First-principles data

Ca2VN3 (C2/c) was studied in r²SCAN, where its density ρ equals 3.43 g/cm^3, its energy above the lowest-energy combination of other phases equals -144 meV atom⁻¹ and its E_coh per atom equals 5.28 eV atom⁻¹.
ordered Hf0.25Zr0.75N (Pm-3m) was studied in r²SCAN, where its density ρ equals 8.84 g/cm^3, its energy above the lowest-energy combination of other phases equals 40 meV atom⁻¹, its E_coh per atom equals 7.24 eV atom⁻¹ and its DOS at the Fermi level equals 0.32 per eV per atom.
YbMg2Bi2 (P-3m1) was studied in r²SCAN+rVV10, where its density ρ equals 7.27 g/cm^3, its energy above the lowest-energy combination of other phases equals -82 meV atom⁻¹ and its E_coh per atom equals 2.84 eV atom⁻¹.
Within r²SCAN, Cu2MnTe3 (P21/m) is found to have a density ρ of 6.36 g/cm^3, an energy above the lowest-energy combination of other phases of 20 meV atom⁻¹, an E_coh per atom of 3.22 eV atom⁻¹ and a DOS at the Fermi level of 0.39 per eV per atom.
Within r²SCAN, NiIr2 (Pnma) is found to have a density ρ of 18.63 g/cm^3, an energy above the lowest-energy combination of other phases of 71 meV atom⁻¹, an E_coh per atom of 6.24 eV atom⁻¹ and a DOS at the Fermi level of 1.13 per eV per atom.
Within HSE06, KGaTe (Imma) is found to have a density ρ of 3.42 g/cm^3.
Sr2Sn (Pnma) was studied in r²SCAN, where its density ρ equals 4.25 g/cm^3, its energy above the lowest-energy combination of other phases equals -65 meV atom⁻¹ and its E_coh per atom equals 3.04 eV atom⁻¹. Experiment gives it a density of 4.29 g/cm³ (NiSiTi type, X-ray diffraction).
GaSI (Pca21) was studied in r²SCAN+rVV10, where its density ρ equals 4.18 g/cm^3, its energy above the lowest-energy combination of other phases equals -15 meV atom⁻¹ and its E_coh per atom equals 3.23 eV atom⁻¹. When GaSI (phase not stated) is measured, the density is 3.74 g/cm³.
Ca6Au (P21/m) was studied in r²SCAN, where its density ρ equals 2.75 g/cm^3, its energy above the lowest-energy combination of other phases equals 20 meV atom⁻¹, its E_coh per atom equals 2.55 eV atom⁻¹ and its DOS at the Fermi level equals 0.94 per eV per atom.
Ca3UN4 (I4/mmm) was studied in r²SCAN, where its density ρ equals 5.84 g/cm^3, its energy above the lowest-energy combination of other phases equals 12 meV atom⁻¹ and its E_coh per atom equals 5.36 eV atom⁻¹.
Within r²SCAN, Ce5Si3 (I4/mcm) is found to have a density ρ of 6.52 g/cm^3, an energy above the lowest-energy combination of other phases of -23 meV atom⁻¹, an E_coh per atom of 4.87 eV atom⁻¹ and a DOS at the Fermi level of 1.16 per eV per atom. As measured, Ce5Si3 (I4/mcm) has a density of 6.079 g/cm³ (X-ray).
rock-salt MgSe was studied in r²SCAN+rVV10, where its density ρ equals 4.23 g/cm^3, its energy above the lowest-energy combination of other phases equals -720 meV atom⁻¹ and its E_coh per atom equals 3.73 eV atom⁻¹. Experiment gives it a density of 4.2 g/cm³ (rock salt). Experiment gives MgSe (phase not stated) a cohesive energy of 3.43 eV per atom (heats of formation).
Within r²SCAN, MgGeAs2 (I-42d) is found to have a density ρ of 4.14 g/cm^3 and an energy above the lowest-energy combination of other phases of 8 meV atom⁻¹.
Co7Pd (Fm-3m) was studied in r²SCAN, where its density ρ equals 9.40 g/cm^3, its energy above the lowest-energy combination of other phases equals 62 meV atom⁻¹, its E_coh per atom equals 4.59 eV atom⁻¹ and its DOS at the Fermi level equals 0.78 per eV per atom.
Within r²SCAN+U, gamma-CuMoO4 (P-1) is found to have a density ρ of 4.84 g/cm^3 and an energy above the lowest-energy combination of other phases of 17 meV atom⁻¹.
Within r²SCAN, IrF4 (Fdd2) is found to have a density ρ of 6.96 g/cm^3, an energy above the lowest-energy combination of other phases of 0 meV atom⁻¹ and an E_coh per atom of 3.71 eV atom⁻¹.
Ca2PbSi3O9 (P-1) was studied in r²SCAN, where its density ρ equals 4.35 g/cm^3, its energy above the lowest-energy combination of other phases equals -4 meV atom⁻¹ and its E_coh per atom equals 6.08 eV atom⁻¹. Experimentally, Ca2PbSi3O9 (P-1) has a density of 4.31 g/cm³ (margarosanite).
Within r²SCAN, Li4Zn3In (P-4m2) is found to have a density ρ of 4.56 g/cm^3, an energy above the lowest-energy combination of other phases of 2 meV atom⁻¹, an E_coh per atom of 1.91 eV atom⁻¹ and a DOS at the Fermi level of 0.27 per eV per atom.
rhombohedral BiFeO3 (R3c) was studied in r²SCAN, where its density ρ equals 8.34 g/cm^3, its energy above the lowest-energy combination of other phases equals 8 meV atom⁻¹ and its E_coh per atom equals 4.57 eV atom⁻¹. Experiment gives BiFeO3 (R3c) a density of 8.37 g/cm³.
Zr2Cd (I4/mmm) was studied in r²SCAN, where its density ρ equals 7.34 g/cm^3, its energy above the lowest-energy combination of other phases equals -5 meV atom⁻¹, its E_coh per atom equals 4.27 eV atom⁻¹ and its DOS at the Fermi level equals 0.89 per eV per atom.
Cu2TeBr (P4mm) was studied in r²SCAN, where its density ρ equals 5.69 g/cm^3, its energy above the lowest-energy combination of other phases equals 13 meV atom⁻¹, its E_coh per atom equals 3.07 eV atom⁻¹ and its DOS at the Fermi level equals 0.28 per eV per atom.
Within r²SCAN+rVV10, laitakarite (Bi4Se3) (R-3m) is found to have a density ρ of 8.28 g/cm^3, an energy above the lowest-energy combination of other phases of 5 meV atom⁻¹, an E_coh per atom of 2.90 eV atom⁻¹ and a DOS at the Fermi level of 0.05 per eV per atom.
Hf3Co4Zn (R-3m) was studied in r²SCAN, where its density ρ equals 11.87 g/cm^3, its energy above the lowest-energy combination of other phases equals 6 meV atom⁻¹, its E_coh per atom equals 5.26 eV atom⁻¹ and its DOS at the Fermi level equals 0.33 per eV per atom.
Ag2HgGeTe4 (I-4) was studied in r²SCAN+rVV10, where its density ρ equals 6.55 g/cm^3, its energy above the lowest-energy combination of other phases equals 7 meV atom⁻¹ and its E_coh per atom equals 2.73 eV atom⁻¹.
ZnBeSi2N4 (I-4) was studied in r²SCAN, where its density ρ equals 4.18 g/cm^3, its energy above the lowest-energy combination of other phases equals 51 meV atom⁻¹ and its E_coh per atom equals 5.35 eV atom⁻¹.
PdBi (P21/c) was studied in r²SCAN, where its density ρ equals 12.23 g/cm^3, its E_coh per atom equals 3.45 eV atom⁻¹ and its DOS at the Fermi level equals 0.44 per eV per atom. In experiments on PdBi (sobolevskite, P63/mmc), the density is 11.88 g/cm³ (X-ray density).
KTa2Te4 (C2/m) was studied in vdW-DF3-opt2, where its density ρ equals 7.38 g/cm^3, its energy above the lowest-energy combination of other phases equals -9 meV atom⁻¹ and its DOS at the Fermi level equals 0.48 per eV per atom.
Within PBEsol, TaV2C (P4/nmm) is found to have a density ρ of 9.97 g/cm^3, an energy above the lowest-energy combination of other phases of 75 meV atom⁻¹ and a DOS at the Fermi level of 0.75 per eV per atom.
ErRh2B2C (I4/mmm) was studied in r²SCAN, where its density ρ equals 9.30 g/cm^3, its energy above the lowest-energy combination of other phases equals 15 meV atom⁻¹ and its DOS at the Fermi level equals 0.33 per eV per atom.
Sn2Te3 (R-3) was studied in rev-vdW-DF2, where its density ρ equals 5.44 g/cm^3 and its energy above the lowest-energy combination of other phases equals 191 meV atom⁻¹.
YCo3B2 (P6/mmm) was studied in r²SCAN, where its density ρ equals 7.40 g/cm^3, its energy above the lowest-energy combination of other phases equals 34 meV atom⁻¹, its E_coh per atom equals 5.52 eV atom⁻¹ and its DOS at the Fermi level equals 0.32 per eV per atom.
Within r²SCAN, Fe3Si (Fm-3m) is found to have a density ρ of 7.31 g/cm^3, an energy above the lowest-energy combination of other phases of 15 meV atom⁻¹ and an E_coh per atom of 4.87 eV atom⁻¹. In the lab, Fe3Si (Fm-3m) shows a density of 7.25 g/cm³ (D0_3, from lattice parameters).